DFT results

[HSE06+D3] monoclinic benzene (C6H6), 1 GPa: longest distance from H to its first shell of neighbours = 1.083 Å
[HSE06+D3] C26H10F2N4S2 (space group P-1), 4 GPa: longest distance from H to its first shell of neighbours = 1.081 Å, change in volume = -16.93 %
[r²SCAN+D3(BJ)] Na2H11PO8 (space group Pmn21): longest distance from H to its first shell of neighbours = 1.410 Å
[r²SCAN+D3(BJ)] C4H10NO5Re (space group Pca21), 0.5 GPa: longest distance from H to its first shell of neighbours = 1.097 Å, change in volume = -2.880 %